Relaxed structures from a DFT study of interstitial O near the interface of SiO2 on 4H-SiC(11-20)

They can include metastable forms and reference structures, such as a clean host or a free molecule. Learned potentials proposed many of the starting structures, and made any amorphous part.

A periodic cell (C80H4O58Si106, charge +1, net moment 1 μB), relaxed in r2SCAN:
248
Lattice="10.6618 0 0 0 10.0772 0 0.455 0.5969 26.1351" pbc="T T T"
C 8.098 2.09 0.541
C 4.563 7.131 0.534
Si 2.826 0.184 0.623
C 2.839 2.095 0.586
Si 8.087 0.197 0.709
Si 4.579 5.218 0.662
C 10.151 7.229 0.685
Si 1.034 2.66 0.761
Si 6.313 2.661 0.787
C 0.93 4.547 0.777
C 6.321 4.556 0.801
Si 9.914 5.361 0.773
C 1.104 9.541 0.751
Si 1.231 7.691 0.859
C 6.445 9.493 0.935
O 7.785 7.351 1.628
Si 9.021 2.71 2.141
Si 0.173 0.227 2.234
Si 3.702 2.684 2.19
C 3.694 4.581 2.216
Si 3.763 7.732 2.202
Si 9.326 7.915 2.159
C 3.674 9.624 2.214
C 9.064 9.72 2.237
Si 5.438 0.139 2.279
C 5.456 2.024 2.305
C 0.138 2.093 2.266
C 8.999 4.624 2.267
Si 1.916 5.178 2.28
C 2.019 7.05 2.348
Si 7.161 4.997 2.374
C 7.055 6.843 2.554
C 2.796 2.073 3.75
C 8.13 2.078 3.737
Si 2.805 0.175 3.77
Si 8.145 0.19 3.792
Si 6.328 2.623 3.847
Si 1.016 2.699 3.809
C 1.012 4.582 3.815
Si 4.551 5.178 3.8
Si 9.899 5.215 3.802
C 4.57 7.088 3.788
C 9.909 7.132 3.751
Si 1.067 7.732 3.818
C 1.035 9.622 3.777
C 6.36 9.623 3.829
C 6.298 4.481 3.894
Si 6.277 7.779 3.954
Si 0.139 0.173 5.331
C 0.129 2.064 5.335
Si 3.672 2.679 5.322
Si 9.016 2.69 5.31
C 3.668 4.57 5.335
C 9.015 4.585 5.334
Si 3.668 7.725 5.34
Si 9.027 7.739 5.326
C 3.68 9.609 5.318
C 9.019 9.622 5.322
Si 5.45 0.164 5.374
C 5.444 2.035 5.373
Si 1.897 5.203 5.355
Si 7.23 5.174 5.375
C 1.902 7.099 5.356
C 7.257 7.078 5.367
Si 2.79 0.168 6.87
Si 8.127 0.171 6.873
C 2.785 2.06 6.856
C 8.123 2.066 6.853
Si 1.01 2.687 6.887
Si 6.341 2.678 6.898
C 1.013 4.575 6.884
C 6.343 4.567 6.899
Si 4.567 5.199 6.878
Si 9.903 5.208 6.88
C 4.575 7.096 6.857
C 9.906 7.105 6.858
Si 1.018 7.73 6.89
Si 6.347 7.722 6.907
C 1.015 9.617 6.87
C 6.351 9.604 6.885
C 5.452 2.058 8.427
C 10.783 2.065 8.424
Si 3.674 2.683 8.405
Si 9.009 2.689 8.41
C 3.682 4.572 8.409
C 9.016 4.577 8.407
Si 1.908 5.206 8.425
Si 7.24 5.201 8.43
C 1.911 7.102 8.41
C 7.248 7.095 8.413
Si 3.686 7.724 8.402
Si 9.021 7.729 8.409
C 3.679 9.611 8.4
C 9.011 9.616 8.403
Si 5.455 10.243 8.426
Si 10.786 10.25 8.418
C 2.782 2.058 9.927
C 8.115 2.065 9.944
Si 9.912 5.209 9.945
C 4.586 7.096 9.917
C 9.919 7.104 9.934
Si 6.36 7.727 9.95
Si 2.785 10.243 9.946
Si 8.12 10.247 9.948
Si 1.009 2.69 9.977
Si 6.339 2.686 9.972
C 1.024 4.577 9.96
C 6.354 4.574 9.96
Si 4.579 5.202 9.951
Si 1.027 7.731 9.952
C 1.008 9.622 9.953
C 6.343 9.615 9.951
C 5.439 2.067 11.508
C 10.769 2.082 11.535
Si 3.663 2.681 11.464
Si 9 2.693 11.487
C 3.691 4.563 11.48
C 9.031 4.58 11.473
Si 1.926 5.21 11.5
Si 7.254 5.207 11.491
C 1.925 7.105 11.472
C 7.279 7.104 11.463
Si 3.699 7.714 11.451
Si 9.048 7.737 11.481
C 3.674 9.604 11.476
C 9.004 9.623 11.477
Si 5.438 10.253 11.489
Si 10.778 10.26 11.503
C 2.731 2.037 12.94
C 4.65 7.037 12.913
C 8.081 2.05 13.012
C 6.376 4.573 13.04
Si 4.595 5.161 13.026
Si 9.949 5.234 12.992
C 9.952 7.117 13.019
Si 1.07 7.747 13.027
Si 6.383 7.742 12.976
C 0.995 9.623 13.034
C 6.304 9.633 13.013
Si 2.761 10.236 13.014
Si 8.081 10.231 13.014
Si 1.014 2.727 13.094
Si 6.328 2.691 13.067
C 1.078 4.623 13.068
Si 3.858 7.683 14.412
Si 3.563 2.598 14.467
Si 8.968 2.737 14.461
C 9.037 4.616 14.495
Si 7.289 5.305 14.516
C 2.076 7.207 14.532
C 7.262 7.164 14.516
Si 9.02 7.707 14.55
C 3.721 9.525 14.495
C 8.985 9.562 14.493
Si 10.694 10.219 14.545
C 5.352 2.044 14.592
C 10.712 2.038 14.62
C 3.722 4.503 14.605
Si 1.99 5.33 14.619
Si 5.446 10.227 14.606
H 8.491 9.936 15.398
H 2.858 2.089 15.659
O 4.757 7.262 15.746
O 0.958 5.052 15.844
O 3.055 9.481 15.817
O 5.46 2.702 15.904
O 6.439 5.011 15.878
Si 10.014 5.317 15.937
O 9.703 6.928 15.871
O 0.558 9.453 15.891
O 6.196 9.469 15.858
O 0.309 2.43 16.034
O 8.42 2.353 15.974
Si 4.987 4.298 16.002
Si 6.292 7.821 15.985
Si 1.788 8.399 15.959
Si 9.643 2.815 16.967
O 9.585 4.436 17.24
O 1.71 7.547 17.313
O 4.36 4.651 17.433
O 6.945 7.491 17.434
O 9.585 2.077 18.366
Si 1.817 7.783 18.9
Si 7.2 8.164 18.896
O 8.677 8.852 18.931
Si 4.589 4.246 18.97
O 3.408 8.003 19.145
O 5.915 9.14 19.123
O 4.082 2.744 19.19
O 0.739 8.954 19.242
O 6.16 4.311 19.333
O 3.66 10.397 19.659
O 1.454 6.486 19.805
Si 4.455 9.03 19.814
Si 9.291 2.08 19.948
O 3.752 5.216 19.927
Si 9.944 9.189 19.912
O 7.186 7.131 20.132
Si 3.304 1.765 20.182
O 1.721 2.068 20.175
O 7.748 2.42 20.276
O 9.744 0.622 20.43
Si 6.897 3.736 20.657
O 10.15 3.175 20.763
Si 2.47 5.681 20.781
Si 0.993 2.984 21.291
O 7.791 4.911 21.297
O 9.949 8.302 21.265
O 1.687 4.433 21.426
O 4.653 8.625 21.366
Si 7.221 6.394 21.565
O 3.695 1.912 21.743
O 5.784 3.419 21.774
O 3.053 6.593 21.988
O 5.723 6.38 22.199
Si 4.438 7.355 22.333
Si 5.003 2.285 22.585
O 5.944 0.985 22.66
O 8.188 7.082 22.665
Si 9.148 8.377 22.652
O 8.259 9.728 22.712
O 1.039 2.273 22.766
Si 7.182 10.574 23.557
O 4.34 7.902 23.847
O 10.192 8.338 23.905
O 4.555 2.821 24.044
O 9.972 3.608 24.03
O 7.895 1.867 24.094
Si 0.845 3.081 24.149
O 2.217 3.982 24.334
O 7.583 4.482 24.461
O 6.481 9.568 24.618
Si 8.581 3.181 24.757
Si 3.649 3.642 25.092
O 7.414 7.333 25.329
Si 3.895 8.38 25.293
Si 10.336 8.991 25.364
O 4.329 5.077 25.496
Si 7.776 5.748 25.493
O 0.952 10.024 25.539
O 3.887 10.023 25.467
O 2.433 7.768 25.629
O 9.085 10.002 25.564
O 0.758 2.464 25.655
O 9.391 5.663 25.657
H 5.998 2.758 25.778
Si 6.559 8.627 25.946
H 1.897 5.546 26.033

A periodic cell (C80H4O58Si106, charge +1, net moment 1 μB), relaxed in r2SCAN:
248
Lattice="10.6618 0 0 0 10.0772 0 0.455 0.5969 26.1351" pbc="T T T"
Si 2.916 0.172 0.526
C 2.876 2.102 0.546
C 8.091 2.125 0.495
C 6.329 9.487 0.546
Si 8.116 0.257 0.628
Si 6.323 7.571 0.639
Si 1.079 2.711 0.728
Si 6.32 2.726 0.746
C 0.958 4.59 0.747
Si 4.568 5.184 0.709
C 4.532 7.068 0.652
C 1.234 9.53 0.663
C 6.332 4.583 0.792
Si 9.927 5.371 0.769
C 10.045 7.264 0.751
Si 1.192 7.693 0.868
O 9.625 0.046 1.51
Si 0.473 0.33 2.136
Si 9.057 2.724 2.125
Si 5.45 0.167 2.186
Si 3.712 2.678 2.175
C 3.685 4.558 2.232
C 7.201 7.043 2.218
Si 3.719 7.718 2.244
C 3.685 9.628 2.17
C 5.477 2.042 2.25
C 0.224 2.155 2.254
C 9.032 4.617 2.256
Si 1.917 5.187 2.283
Si 7.225 5.179 2.302
Si 8.965 7.648 2.251
C 8.595 9.461 2.293
C 1.98 7.055 2.356
C 2.816 2.07 3.737
C 8.151 2.077 3.706
C 1.007 9.629 3.731
Si 2.82 0.181 3.751
Si 8.037 0.201 3.843
Si 1.052 2.732 3.812
Si 6.355 2.678 3.787
C 1.029 4.597 3.82
C 6.342 4.558 3.816
Si 4.57 5.197 3.786
Si 9.91 5.205 3.814
C 4.587 7.096 3.777
C 9.898 7.104 3.788
Si 1.018 7.724 3.805
Si 6.347 7.712 3.778
C 6.294 9.602 3.758
Si 0.118 0.192 5.303
Si 5.43 0.166 5.316
C 0.137 2.078 5.314
C 5.468 2.057 5.317
Si 3.693 2.692 5.304
Si 9.022 2.697 5.299
C 3.683 4.581 5.32
C 9.014 4.579 5.33
Si 1.91 5.225 5.35
Si 7.236 5.204 5.342
C 1.902 7.12 5.339
C 7.24 7.102 5.31
Si 3.681 7.726 5.316
Si 9.01 7.732 5.328
C 3.662 9.615 5.299
C 9.002 9.627 5.314
Si 2.779 0.176 6.849
C 2.793 2.069 6.834
C 8.126 2.07 6.837
C 4.572 7.106 6.843
C 1.001 9.628 6.841
C 6.339 9.617 6.841
Si 8.117 0.177 6.865
Si 1.017 2.697 6.871
Si 6.348 2.69 6.866
C 1.018 4.585 6.872
C 6.348 4.579 6.869
Si 4.574 5.211 6.864
Si 9.904 5.214 6.871
C 9.901 7.111 6.857
Si 1.014 7.738 6.873
Si 6.347 7.729 6.854
C 5.455 2.068 8.397
C 10.784 2.073 8.406
Si 3.677 2.691 8.386
Si 9.009 2.696 8.396
C 3.683 4.58 8.394
C 9.015 4.583 8.396
Si 1.908 5.215 8.414
Si 7.239 5.212 8.407
C 1.908 7.112 8.398
C 7.24 7.107 8.384
Si 3.684 7.73 8.386
Si 9.014 7.733 8.4
C 3.672 9.619 8.379
C 9.004 9.622 8.391
Si 5.45 10.25 8.393
Si 10.78 10.257 8.398
C 2.782 2.063 9.909
C 8.115 2.07 9.93
Si 6.339 2.692 9.95
C 1.023 4.583 9.948
C 6.353 4.58 9.941
Si 4.577 5.209 9.938
Si 9.91 5.214 9.935
C 4.581 7.103 9.905
C 9.913 7.109 9.927
Si 1.022 7.736 9.941
Si 6.356 7.732 9.926
C 1.004 9.627 9.934
C 6.337 9.622 9.926
Si 2.782 10.248 9.929
Si 8.114 10.252 9.934
Si 1.009 2.696 9.96
Si 3.663 2.685 11.447
C 7.271 7.109 11.45
Si 3.696 7.718 11.441
C 5.439 2.071 11.489
C 10.768 2.085 11.517
Si 8.998 2.696 11.475
C 3.689 4.567 11.469
C 9.027 4.584 11.465
Si 1.923 5.215 11.49
Si 7.25 5.212 11.478
C 1.92 7.109 11.466
Si 9.042 7.74 11.473
C 3.67 9.608 11.463
C 8.999 9.627 11.465
Si 5.434 10.256 11.47
Si 10.774 10.263 11.486
C 2.73 2.039 12.924
C 4.641 7.041 12.909
C 8.079 2.052 13.005
C 6.372 4.575 13.03
Si 4.591 5.164 13.018
Si 9.943 5.235 12.986
C 9.945 7.118 13.014
Si 1.065 7.748 13.023
Si 6.376 7.743 12.966
C 0.991 9.624 13.019
C 6.298 9.634 12.999
Si 2.758 10.237 13.002
Si 8.076 10.232 13.003
Si 1.013 2.73 13.073
Si 6.325 2.693 13.051
C 1.074 4.626 13.06
Si 3.85 7.684 14.411
Si 3.561 2.597 14.452
Si 8.969 2.734 14.457
C 9.03 4.614 14.493
Si 7.28 5.305 14.512
C 2.067 7.211 14.54
C 7.255 7.164 14.511
Si 9.013 7.707 14.544
C 3.714 9.526 14.492
C 8.981 9.562 14.481
Si 10.691 10.221 14.527
C 5.35 2.043 14.577
C 10.716 2.04 14.594
C 3.717 4.502 14.6
Si 1.985 5.331 14.614
Si 5.442 10.225 14.596
H 8.489 9.94 15.386
H 2.861 2.082 15.645
O 4.751 7.263 15.746
O 0.954 5.061 15.841
O 3.053 9.482 15.818
O 5.465 2.699 15.889
O 6.426 5.014 15.875
Si 10.008 5.316 15.933
O 9.693 6.927 15.868
O 0.553 9.467 15.879
O 6.192 9.467 15.85
O 8.45 2.338 15.979
O 0.339 2.437 15.999
Si 4.979 4.29 16.001
Si 6.287 7.82 15.984
Si 1.778 8.409 15.971
Si 9.687 2.803 16.953
O 9.597 4.422 17.236
O 4.341 4.613 17.438
O 6.936 7.483 17.439
O 1.667 7.598 17.353
O 9.707 2.05 18.348
Si 7.177 8.124 18.919
Si 4.559 4.239 18.984
Si 1.755 7.769 18.951
O 8.63 8.858 18.969
O 3.344 7.973 19.219
O 5.873 9.068 19.155
O 4.07 2.739 19.253
O 6.127 4.323 19.351
O 0.665 8.905 19.364
O 3.657 10.373 19.646
O 1.407 6.451 19.838
Si 9.326 2.086 19.911
O 3.726 5.224 19.93
Si 4.418 8.993 19.854
Si 9.861 9.189 19.994
O 7.771 2.425 20.132
Si 3.311 1.723 20.223
O 1.73 2.031 20.229
O 7.21 7.088 20.156
O 9.703 0.637 20.475
Si 6.899 3.683 20.62
O 10.16 3.178 20.758
Si 2.456 5.677 20.808
Si 0.991 2.973 21.312
O 7.775 4.845 21.306
O 9.75 8.372 21.381
O 4.63 8.616 21.414
O 1.704 4.41 21.456
Si 7.203 6.325 21.578
O 5.847 3.229 21.741
O 3.728 1.784 21.785
O 3.037 6.588 22.023
O 5.685 6.312 22.16
Si 4.439 7.326 22.366
Si 5.012 2.208 22.638
O 8.138 6.965 22.741
O 1.029 2.275 22.794
Si 9.012 8.319 22.802
O 5.895 0.91 22.987
O 7.987 9.54 23.099
Si 7.217 0.647 23.858
O 8.102 2.005 23.902
O 4.45 7.84 23.9
O 4.562 2.912 24.012
O 10.056 3.773 24.036
O 10.148 8.286 23.969
Si 0.878 3.135 24.149
O 2.241 4.029 24.33
O 7.6 4.547 24.413
Si 8.655 3.299 24.706
Si 3.669 3.689 25.085
Si 3.98 8.329 25.344
O 7.429 7.397 25.439
Si 10.296 8.999 25.404
O 4.004 9.979 25.414
O 6.516 10.547 25.387
O 4.329 5.122 25.504
Si 7.769 5.779 25.481
O 0.939 10.018 25.539
O 9.051 10.052 25.478
O 0.777 2.492 25.645
H 6.006 2.874 25.724
O 9.38 5.67 25.671
O 2.466 7.776 25.662
H 1.933 5.612 26.022

A periodic cell (C80H4O58Si106, charge +2), relaxed in r2SCAN:
248
Lattice="10.6618 0 0 0 10.0772 0 0.455 0.5969 26.1351" pbc="T T T"
C 8.103 2.098 0.53
C 4.563 7.135 0.539
Si 2.821 0.188 0.614
C 2.841 2.098 0.58
Si 8.13 0.218 0.699
Si 4.582 5.219 0.66
C 10.129 7.23 0.686
C 1.103 9.54 0.747
Si 1.038 2.665 0.751
Si 6.321 2.674 0.777
C 0.936 4.552 0.767
C 6.33 4.569 0.793
Si 9.919 5.358 0.762
Si 1.221 7.691 0.858
C 6.486 9.47 0.969
O 7.679 7.526 1.651
Si 9.03 2.714 2.138
Si 0.187 0.236 2.229
Si 3.698 2.688 2.184
C 3.697 4.584 2.213
Si 3.758 7.732 2.206
Si 9.313 7.919 2.156
C 3.674 9.626 2.207
C 9.08 9.732 2.235
Si 5.423 0.158 2.283
C 5.463 2.033 2.296
C 0.145 2.099 2.26
C 9.013 4.623 2.257
Si 1.916 5.18 2.276
C 2.013 7.052 2.345
Si 7.186 5.019 2.361
C 7.056 6.858 2.567
C 2.798 2.076 3.745
C 8.134 2.082 3.731
C 9.895 7.135 3.747
Si 2.804 0.18 3.769
Si 8.157 0.196 3.787
Si 6.336 2.636 3.84
Si 1.018 2.704 3.806
C 1.014 4.586 3.811
Si 4.551 5.18 3.797
Si 9.901 5.216 3.799
C 4.554 7.089 3.794
Si 1.061 7.734 3.815
C 1.036 9.624 3.774
C 6.375 9.599 3.803
C 6.308 4.499 3.879
Si 6.263 7.752 3.976
Si 0.141 0.176 5.33
C 0.13 2.067 5.331
Si 3.673 2.682 5.319
Si 9.019 2.693 5.309
C 3.67 4.571 5.332
C 9.016 4.586 5.33
Si 3.658 7.725 5.343
Si 9.022 7.741 5.329
C 3.679 9.611 5.314
C 9.02 9.624 5.319
Si 5.443 0.166 5.366
C 5.448 2.036 5.361
Si 1.897 5.204 5.354
Si 7.233 5.175 5.376
C 1.893 7.101 5.355
C 7.254 7.077 5.383
C 8.123 2.067 6.85
Si 2.788 0.17 6.869
Si 8.129 0.173 6.871
C 2.786 2.062 6.852
Si 1.011 2.688 6.885
Si 6.343 2.678 6.895
C 1.013 4.576 6.882
C 6.341 4.565 6.896
Si 4.566 5.199 6.878
Si 9.903 5.209 6.879
C 4.569 7.097 6.857
C 9.903 7.106 6.858
Si 1.014 7.732 6.891
Si 6.341 7.721 6.914
C 1.014 9.618 6.867
C 6.352 9.604 6.873
C 5.451 2.058 8.422
C 10.782 2.066 8.422
Si 3.672 2.685 8.402
Si 9.009 2.69 8.409
C 3.68 4.573 8.408
C 9.014 4.578 8.405
Si 1.906 5.207 8.425
Si 7.239 5.201 8.429
C 1.908 7.103 8.41
C 7.245 7.095 8.416
Si 3.681 7.724 8.404
Si 9.018 7.73 8.41
C 3.678 9.612 8.398
C 9.01 9.617 8.4
Si 5.45 10.245 8.422
Si 10.785 10.251 8.417
C 2.779 2.058 9.924
C 8.114 2.065 9.942
Si 9.911 5.209 9.944
C 4.583 7.096 9.918
C 9.916 7.104 9.934
C 6.343 9.614 9.946
Si 2.783 10.243 9.945
Si 8.119 10.248 9.947
Si 1.006 2.691 9.975
Si 6.339 2.687 9.968
C 1.022 4.577 9.959
C 6.352 4.573 9.959
Si 4.577 5.203 9.95
Si 1.024 7.731 9.953
Si 6.356 7.727 9.952
C 1.007 9.622 9.951
C 5.436 2.065 11.505
C 10.768 2.082 11.535
Si 3.659 2.683 11.458
Si 8.997 2.694 11.486
C 3.689 4.563 11.48
C 9.029 4.58 11.474
Si 1.923 5.211 11.499
Si 7.254 5.207 11.49
C 1.923 7.105 11.473
C 7.277 7.102 11.464
Si 3.696 7.714 11.452
Si 9.047 7.736 11.483
C 3.672 9.604 11.476
C 9.003 9.623 11.476
Si 5.435 10.252 11.487
Si 10.777 10.261 11.502
C 2.731 2.037 12.938
C 4.648 7.038 12.916
C 8.076 2.048 13.017
C 6.373 4.57 13.041
Si 4.594 5.162 13.024
Si 9.948 5.235 12.994
C 9.95 7.117 13.021
Si 1.069 7.747 13.028
Si 6.383 7.739 12.978
C 0.994 9.623 13.034
C 6.304 9.63 13.011
Si 2.76 10.236 13.012
Si 8.083 10.229 13.016
Si 1.009 2.73 13.093
Si 6.324 2.692 13.054
C 1.077 4.624 13.068
Si 3.861 7.678 14.418
Si 3.551 2.605 14.465
Si 8.967 2.737 14.466
C 9.037 4.614 14.498
Si 7.291 5.301 14.518
C 2.076 7.211 14.534
C 7.261 7.16 14.519
C 3.717 9.529 14.502
C 8.984 9.56 14.494
Si 10.695 10.218 14.546
C 5.35 2.038 14.606
C 10.712 2.037 14.62
C 3.721 4.503 14.605
Si 1.987 5.332 14.62
Si 9.021 7.704 14.554
Si 5.457 10.218 14.609
H 8.493 9.937 15.401
H 2.86 2.09 15.662
O 0.959 5.054 15.845
O 4.757 7.258 15.751
O 3.056 9.487 15.813
O 5.473 2.699 15.889
O 6.439 5 15.878
Si 10.014 5.316 15.943
O 9.704 6.927 15.873
O 0.558 9.456 15.893
O 6.198 9.461 15.862
O 8.423 2.349 15.976
O 0.31 2.43 16.028
Si 4.982 4.305 16.004
Si 6.295 7.813 15.993
Si 1.786 8.402 15.967
Si 9.646 2.809 16.972
O 9.587 4.43 17.242
O 1.71 7.549 17.319
O 4.351 4.638 17.433
O 6.948 7.476 17.438
O 9.597 2.064 18.365
Si 1.817 7.782 18.909
Si 7.206 8.15 18.902
O 8.681 8.839 18.929
Si 4.581 4.245 18.976
O 3.409 8.001 19.144
O 5.921 9.125 19.125
O 4.056 2.752 19.202
O 6.156 4.295 19.324
O 0.739 8.952 19.253
O 3.678 10.395 19.654
O 1.457 6.486 19.817
Si 4.461 9.023 19.815
Si 9.292 2.07 19.947
O 3.765 5.235 19.93
Si 9.941 9.183 19.916
O 7.195 7.119 20.14
Si 3.296 1.752 20.187
O 1.711 2.038 20.182
O 7.746 2.403 20.265
O 9.733 0.612 20.442
Si 6.893 3.716 20.646
O 10.147 3.167 20.763
Si 2.477 5.677 20.788
Si 0.991 2.973 21.286
O 7.786 4.887 21.294
O 9.936 8.296 21.27
O 1.702 4.415 21.416
O 4.655 8.615 21.368
Si 7.224 6.371 21.566
O 3.687 1.892 21.751
O 5.783 3.392 21.765
O 3.057 6.581 22.007
O 5.729 6.37 22.208
Si 4.444 7.346 22.335
Si 4.996 2.271 22.585
O 5.932 0.967 22.689
O 8.201 7.039 22.674
Si 9.14 8.347 22.657
O 1.036 2.269 22.767
O 8.217 9.677 22.751
Si 7.185 10.587 23.574
O 4.368 7.909 23.853
O 10.192 8.325 23.906
O 4.561 2.822 24.044
O 9.985 3.634 24.028
O 7.923 1.876 24.07
Si 0.852 3.086 24.142
O 2.222 3.988 24.331
O 7.581 4.484 24.45
Si 8.593 3.195 24.735
O 6.487 9.665 24.734
Si 3.653 3.647 25.084
O 7.416 7.344 25.31
Si 3.891 8.381 25.29
Si 10.338 8.989 25.355
O 4.336 5.08 25.495
Si 7.777 5.752 25.474
O 0.953 10.021 25.535
O 3.884 10.024 25.465
O 0.76 2.466 25.649
O 2.43 7.768 25.631
O 9.093 10.011 25.558
O 9.389 5.67 25.65
H 6.006 2.755 25.772
H 1.905 5.55 26.024
Si 6.56 8.6 25.967

A periodic cell (C80H4O58Si106, charge +2), relaxed in r2SCAN:
248
Lattice="10.6618 0 0 0 10.0772 0 0.455 0.5969 26.1351" pbc="T T T"
Si 2.913 0.178 0.524
C 2.873 2.104 0.544
C 8.092 2.132 0.491
Si 8.126 0.27 0.612
Si 6.326 7.569 0.639
C 6.334 9.485 0.553
Si 1.077 2.713 0.724
Si 6.318 2.729 0.742
C 0.956 4.591 0.747
Si 4.567 5.186 0.705
C 4.531 7.073 0.652
C 1.225 9.529 0.658
C 6.331 4.585 0.79
Si 9.926 5.369 0.765
C 10.044 7.263 0.75
Si 1.19 7.69 0.869
O 9.616 0.036 1.505
Si 0.47 0.335 2.136
Si 9.055 2.728 2.124
Si 5.451 0.169 2.186
C 5.477 2.044 2.249
Si 3.711 2.68 2.171
C 3.684 4.561 2.231
C 7.2 7.044 2.219
Si 3.719 7.72 2.243
C 3.683 9.629 2.168
C 0.219 2.155 2.253
C 9.031 4.619 2.255
Si 1.917 5.188 2.281
Si 7.223 5.178 2.299
Si 8.965 7.641 2.25
C 8.608 9.454 2.306
C 1.98 7.057 2.357
Si 2.82 0.185 3.749
C 2.815 2.073 3.736
C 8.149 2.08 3.707
C 1.006 9.63 3.73
Si 8.035 0.206 3.843
Si 1.05 2.734 3.81
Si 6.353 2.681 3.784
C 1.028 4.598 3.82
C 6.34 4.56 3.816
Si 4.568 5.199 3.784
Si 9.909 5.204 3.813
C 4.586 7.099 3.777
C 9.898 7.103 3.791
Si 1.018 7.725 3.804
Si 6.346 7.713 3.777
C 6.293 9.604 3.758
Si 0.117 0.195 5.301
Si 5.429 0.169 5.316
C 0.135 2.08 5.314
C 5.466 2.059 5.317
Si 3.691 2.695 5.301
Si 9.021 2.699 5.297
C 3.681 4.583 5.32
C 9.012 4.581 5.331
Si 1.909 5.227 5.348
Si 7.234 5.206 5.34
C 1.9 7.122 5.34
C 7.238 7.104 5.311
Si 3.68 7.728 5.315
Si 9.008 7.732 5.327
C 3.661 9.617 5.299
C 9.003 9.627 5.315
Si 2.778 0.178 6.847
C 2.791 2.071 6.834
C 8.123 2.071 6.839
C 4.57 7.108 6.844
C 1 9.629 6.841
C 6.338 9.619 6.842
Si 8.113 0.18 6.864
Si 1.016 2.7 6.868
Si 6.346 2.692 6.863
C 1.017 4.587 6.873
C 6.346 4.58 6.869
Si 4.572 5.213 6.862
Si 9.903 5.216 6.869
C 9.9 7.112 6.858
Si 1.012 7.74 6.872
Si 6.345 7.73 6.853
C 5.452 2.069 8.398
C 10.782 2.075 8.406
Si 3.675 2.694 8.382
Si 9.008 2.699 8.392
C 3.682 4.582 8.395
C 9.013 4.585 8.398
Si 1.907 5.218 8.411
Si 7.238 5.215 8.404
C 1.907 7.114 8.399
C 7.239 7.109 8.386
Si 3.683 7.733 8.384
Si 9.013 7.735 8.399
C 3.672 9.621 8.381
C 9.004 9.624 8.391
Si 5.448 10.252 8.391
Si 10.778 10.26 8.396
C 2.779 2.065 9.909
C 8.112 2.071 9.932
Si 6.338 2.696 9.942
C 1.021 4.585 9.949
C 6.351 4.582 9.942
Si 4.576 5.213 9.934
Si 9.909 5.217 9.933
C 4.581 7.105 9.908
C 9.912 7.111 9.928
Si 1.022 7.738 9.939
Si 6.356 7.733 9.925
C 1.003 9.63 9.935
C 6.337 9.622 9.928
Si 2.781 10.25 9.926
Si 8.112 10.254 9.933
Si 1.005 2.7 9.955
Si 3.659 2.69 11.438
Si 3.695 7.72 11.44
C 5.435 2.07 11.488
C 10.765 2.088 11.519
Si 8.994 2.701 11.472
C 3.688 4.57 11.47
C 9.027 4.585 11.467
Si 1.921 5.219 11.486
Si 7.251 5.214 11.473
C 1.921 7.112 11.467
C 7.272 7.109 11.451
Si 9.043 7.741 11.472
C 3.67 9.61 11.465
C 9 9.628 11.464
Si 5.435 10.254 11.468
Si 10.774 10.266 11.484
C 2.731 2.042 12.923
C 4.643 7.045 12.913
C 8.073 2.049 13.014
Si 6.322 2.697 13.028
C 6.37 4.572 13.032
Si 4.592 5.167 13.013
Si 9.944 5.239 12.987
C 9.947 7.122 13.017
Si 6.382 7.739 12.968
Si 1.067 7.752 13.022
C 0.992 9.628 13.02
C 6.301 9.631 13
Si 2.759 10.24 12.999
Si 8.082 10.231 13.004
Si 1.007 2.737 13.069
C 1.076 4.631 13.061
Si 3.543 2.612 14.448
Si 3.862 7.679 14.421
Si 8.968 2.739 14.463
C 9.034 4.617 14.496
Si 7.287 5.301 14.513
C 2.074 7.223 14.542
C 7.256 7.161 14.517
Si 9.018 7.706 14.549
C 3.71 9.538 14.504
C 8.982 9.564 14.485
Si 10.695 10.224 14.529
C 5.349 2.034 14.604
C 10.718 2.043 14.595
C 3.72 4.505 14.601
Si 1.985 5.337 14.613
Si 5.469 10.21 14.6
H 8.496 9.946 15.391
H 2.869 2.087 15.651
O 0.96 5.07 15.842
O 4.755 7.26 15.755
O 3.059 9.495 15.812
O 5.49 2.693 15.868
O 6.431 4.995 15.874
Si 10.012 5.319 15.941
O 9.699 6.93 15.871
O 0.561 9.478 15.882
O 6.2 9.457 15.859
O 8.456 2.339 15.984
O 0.343 2.443 15.99
Si 4.974 4.301 16.004
Si 6.298 7.809 15.999
Si 1.779 8.417 15.982
Si 9.694 2.803 16.962
O 9.604 4.422 17.238
O 4.335 4.592 17.438
O 6.946 7.464 17.444
O 1.675 7.602 17.356
O 9.726 2.043 18.348
Si 7.181 8.113 18.929
Si 4.554 4.235 18.995
Si 1.755 7.768 18.962
O 8.633 8.848 18.967
O 5.874 9.053 19.147
O 3.344 7.973 19.221
O 4.053 2.74 19.258
O 6.124 4.315 19.347
O 0.663 8.903 19.363
O 3.672 10.372 19.64
O 1.405 6.447 19.84
Si 9.331 2.081 19.912
O 3.728 5.237 19.924
Si 4.423 8.987 19.856
Si 9.859 9.183 19.996
O 7.775 2.424 20.111
Si 3.306 1.713 20.228
O 1.723 2.009 20.233
O 7.213 7.078 20.164
O 9.697 0.631 20.476
Si 6.901 3.674 20.615
O 10.162 3.173 20.759
Si 2.456 5.673 20.81
Si 0.993 2.962 21.312
O 7.772 4.834 21.309
O 1.716 4.397 21.449
O 9.746 8.364 21.381
O 4.636 8.609 21.414
Si 7.201 6.313 21.586
O 5.85 3.207 21.733
O 3.724 1.775 21.789
O 3.035 6.585 22.025
O 5.683 6.302 22.165
Si 4.439 7.32 22.368
Si 5.008 2.202 22.639
O 8.137 6.955 22.748
O 1.029 2.27 22.796
Si 9.009 8.31 22.802
O 5.885 0.901 23.002
O 7.982 9.531 23.104
Si 7.214 0.642 23.856
O 8.097 2 23.906
O 4.45 7.84 23.901
O 4.562 2.918 24.008
O 10.054 3.773 24.03
O 10.148 8.28 23.967
Si 0.875 3.134 24.146
O 2.236 4.031 24.331
O 7.595 4.547 24.41
Si 8.652 3.302 24.696
Si 3.667 3.693 25.079
Si 3.978 8.331 25.341
O 7.43 7.399 25.439
Si 10.295 8.992 25.399
O 4.001 9.982 25.416
O 6.523 10.555 25.403
O 4.326 5.125 25.503
Si 7.768 5.78 25.476
O 0.935 10.022 25.54
O 9.052 10.051 25.473
O 0.77 2.494 25.645
H 6.004 2.875 25.72
O 9.379 5.668 25.668
O 2.465 7.779 25.663
H 1.932 5.61 26.02
